Simulation summary

1. Al2SiO5 on GaN(0001), N atom (bonded to 4 Ga at 1.90 to 2.00 Å; 2.3 Å from the defect's centre; 6.2 Å into the GaN from the interface at the N face (000-1) of GaN) at interstitial H (charge -1; 4.9 Å into the GaN from the interface at the N face (000-1) of GaN) in a stack: PBEsol ΔSCF on HSE06 geometries (remark: atoms' shifts narrowly missed their lab check; one small model of the interface) N 1s core-level shift relative to the mean binding energy inside defect-free GaN -0.53 eV, initial-state part of ΔEB(N 1s) w.r.t. the mean EB of interior sites in GaN with the defect absent -0.49 eV, final-state shift ΔE_fin(N 1s) relative to the defect-free GaN interior mean -0.04 eV
2. Si3N4 on the polar planes of Al0.25Ga0.75N, Si atom (bonded to 3 N at 1.76 to 1.83 Å and 1 Si at 2.58 Å; 1.3 Å from the defect's centre; 3.3 Å into the amorphous Si3N4 from the interface at the N face (000-1) of Al0.25Ga0.75N) at an N vacancy (charge +1; 4.0 Å into the amorphous Si3N4 from the interface at the N face (000-1) of Al0.25Ga0.75N) in a stack: PBEsol ΔSCF on HSE06 geometries (remark: atoms' shifts narrowly missed their lab check; one small model of the interface; the frozen core made Si's shifts 12% too large in test molecules) silicon 2p binding energy minus its average over the interior of the amorphous Si3N4 lacking the defect -0.38 eV, Si 2p initial-state shift with respect to the average binding energy in the interior of the amorphous Si3N4 without the defect 0.08 eV, Si 2p final-state shift, referenced to the mean peak position in the interior of the pristine amorphous Si3N4 -0.46 eV
3. a single O adatom on Ag(100): RPBE (remark: the same calculation in r2SCAN+rVV10 missed its lab check on barriers) surface migration energy by the hopping mechanism, easiest direction 0.637 eV
4. Al2O3 (amorphous, initially bare) after HBr adsorption to a surface coverage of 2.7 per square nanometer, removal of one surface atom as H2O(g), lateral cell area of 1.11 nm²: RPBE//r²SCAN+rVV10 (remark: not checked against measurements; a rebuilt layer, which a real surface needn't reach; an upper bound; one patch of a glass that a learned potential made) E_removal (easiest site found, any ligands from the surface) 1.32 eV
5. LaF3(0001), reaction La(OH)2* + F* + H2O(g) → La(OH)3* + HF(g) at a top La atom (originally bonded to 9 F), lateral cell area of 1.33 nm²: rev-vdW-DF2//r²SCAN+rVV10 (remark: not checked against measurements) reaction energy ΔE for taking up the ligand 0.70 eV
6. monoclinic CoGe (C2/m): RPBE + Boltzmann transport (remark: the same calculation in r2SCAN missed its lab check) ρxx at 295 K (phonon-limited, along a) 57.5 uOhm cm, ρyy at 295 K (phonon-limited, along b) 7.33 uOhm cm, electron–phonon-limited resistivity ρzz(295 K) 43.1 uOhm cm, phonon-limited resistivity at 295 K, xz component 1.88 uOhm cm, direction-averaged phonon-limited resistivity at 295 K 16.9 uOhm cm
7. monoclinic HfO2 (P21/c), complex of Hf-site Ba and O-site S (Ba_Hf–S_O), O site (3 × Hf, 2.04–2.14 Å), q = 0: r2SCAN (remark: such values missed their lab check) O 1s initial-state CLS (binding-energy scale, perfect-crystal reference) of one atom at a distance of 2.5 Å from the defect centre -0.27 eV, O 1s initial-state CLS (binding-energy scale, perfect-crystal reference) of one atom at a distance of 2.6 Å from the defect centre -0.58 eV, initial-state O 1s core-level binding-energy shift relative to the perfect crystal, averaged over 2 atoms 2.8 Å from the defect center -0.53 eV, O 1s initial-state CLS (binding-energy scale, perfect-crystal reference) of one atom at a distance of 2.9 Å from the defect centre 2.37 eV, O 1s initial-state CLS (binding-energy scale, perfect-crystal reference) of one atom at a distance of 3.1 Å from the defect centre 0.21 eV, initial-state O 1s BE shift vs. pristine bulk (one atom at 3.2 Å from the defect center, lower-valued of 2 distinct environments there) 0.05 eV
8. uncovered (111) face of platinum, surface Pt atom (bonded to 9 Pt, and to Si of the adsorbate; 0.1 Å above the adsorbate-free surface's top heavy atom) beside reacted SiH4 (split into SiH (on Pt) and 3 × H (on Pt)), surface coverage 0.94 nm⁻²: r²SCAN ΔSCF on r²SCAN+rVV10 geometries (remark: its lab check passed, but had no case like this; other products may be lower) Pt 4f7/2 binding energy (referenced to the Fermi level, calibrated to one measured line) 71.49 eV, ΔBE(Pt 4f7/2) vs. the substrate peak 0.43 eV, initial-state contribution to the substrate-referenced platinum 4f7/2 binding-energy shift 0.02 eV, Pt 4f7/2 core-level shift from the substrate line (final-state part only) 0.41 eV
9. α-cristobalite SiO2(101) surface with 4.9 single silanol groups/nm², reaction O-GaEt2* + H → O-GaEt(CH2CH2)* + H2 (hydrogen abstraction by a radical; following O-H* + GaEt3 → O-GaEt2* + C2H6; the grafted Ga is bonded to one O and one OH of the surface), periodic cell with a 1.63 nm² cross section: HSE06-D3(BJ)//r²SCAN+rVV10 (remark: not checked against measurements; no other adsorption site was searched) adsorption energy E_ads of the reactant (negative = exothermic) 0.03 eV
10. elementary step CH3CHCH3* + * → CH3CCH3* + H* on NiAl(100) with Al termination: r²SCAN+rVV10//rev-vdW-DF2 (remark: not checked against measurements) reaction energy for separately adsorbed reactants and products 0.04 eV
11. initially bare α-MoO3(010), after adsorbing 0.8 HCl per nm², 1.29 nm² cell: rev-vdW-DF2//r²SCAN+rVV10 (remark: the slab may be too thin) shift of the vacuum level from the unmodified surface, relative to the potential deep in the slab 0.01 eV
12. amorphous phase of In-Ga-Zn-O with 10:1:1 cation stoichiometry, O atom (bonded to 4 In; 2.46 Å from the defect) at an O vacancy (charge +2; the missing O was bonded to 3 In; nearest metals In at 1.8 Å, In at 2.4 Å, In at 2.5 Å, In at 3.2 Å and In at 3.3 Å): r2SCAN (remark: not checked against measurements; a learned potential made the glass; without the cell's charged background, about 0.2 eV higher per unit of positive charge; with the core hole its sign may differ) ΔEB(O 1s, initial state) with respect to the pristine-film O average 0.01 eV, initial-state O 1s core-level shift (CLS) from the same atom's binding energy in the pristine structure 0.35 eV
13. freestanding (001)-oriented monoclinic Hf0.5Zr0.5O2 (P21/c) thin film with a thickness of 6 cation layers, layer-ordered Hf/Zr, (2×1) surface cell, no adsorbates, 2 Gd on Hf sites with 1 O vacancy per 53 Å² cell, dopants one cation layer below the surface on the face with the lower pre-doping vacuum level: r²SCAN on r²SCAN+rVV10 geometries (remark: the same calculation in r2SCAN+rVV10 missed its lab check; includes a lasting rearrangement of the host) E_seg relative to the slab center (negative favors segregation) 0.043 eV per Gd
14. the reaction SiH4* → SiH3* + H* on Si-terminated MnP-type RhSi(011) (axes b < a < c) precovered with 8.8 Cl per nm², 1.58 nm² cell: rev-vdW-DF2 (remark: not checked against measurements) reaction energy for separately adsorbed reactants and products -1.06 eV
15. interstitial C defect in the near-interface region of an Al2O3/4H-SiC(0001) stack, 3.1 Å into the amorphous Al2O3 from interface 1, the Si face, (0001), of 4H-SiC against Al2O3, bonded to 1 Al + 2 O at charge +2, bonded to 4 Al at charge -4, Fermi level at the VBM of 4H-SiC, against graphite: r2SCAN (remark: one site in one model; includes a wider rearrangement of the stack; the defect moves or rebonds away from this site; its depth differs with its charge; not checked against measurements) defect formation energy E_f for q = -3 7.80 eV
16. β-Si3N4(0001) with 6.0 NH2 and 6.0 NH per nm², reaction N-H* + N-Ti(OiPr)3* → (N)2Ti(OiPr)2* + iPrOH (later ligand exchange; following N-H* + Ti(OiPr)4 → N-Ti(OiPr)3* + iPrOH; the grafted Ti is bonded to one NH of the surface), 1.50 nm² cell: r²SCAN+rVV10 zero-point-energy contribution to the activation barrier -0.02 eV